First-principles data

| crystal | space group | case | theory | result |
|---|---|---|---|---|
| CsCl-type YAl | - | crystal structure from r2SCAN | r2SCAN meta-GGA | ρ₀λ product (constant mean free path approximation) 22.9 ×10⁻¹⁶ Ω m² |
| rhodium selenide Rh₃Se₈ | R3̄ | crystal structure from r2SCAN | r2SCAN meta-GGA | ρλ along the a axis at constant λ 26.7 ×10⁻¹⁶ Ω m²; (ρ₀λ)_c, constant mean free path 142 ×10⁻¹⁶ Ω m²; ρλ product (constant mean free path, from the direction-averaged conductivity) 36.7 ×10⁻¹⁶ Ω m² |
| yttrium nickel phosphide YNiP | P6₃/mmc | crystal structure from r2SCAN | LAK | ρλ along the a axis at constant λ 14.8 ×10⁻¹⁶ Ω m²; (ρ₀λ)_c, constant mean free path 19.0 ×10⁻¹⁶ Ω m²; ρλ product (constant mean free path, from the direction-averaged conductivity) 16.0 ×10⁻¹⁶ Ω m² |
| titanium germanide Ti₆Ge₅ | Ibam | relaxed using the r2SCAN functional, c the shortest axis and b the longest | r2SCAN with spin–orbit coupling | ρλ along the a axis at constant λ 25.6 ×10⁻¹⁶ Ω m²; ρ₀λ product along b (constant mean free path approximation) 42.8 ×10⁻¹⁶ Ω m²; (ρ₀λ)_c, constant mean free path 14.0 ×10⁻¹⁶ Ω m²; ρλ product (constant mean free path, from the direction-averaged conductivity) 22.4 ×10⁻¹⁶ Ω m² |